DFT results

With TASK, we obtain for InGa₅AlP₇ (space group R3m) (at the lattice parameters of InGa₅AlAs₇) a computed band gap of 1.8 eV. With mBEEF, we obtain for GaAlAsSb (space group P3m1) (-3.6% biaxial strain in the (0001) plane) a computed band gap of 0.5 eV.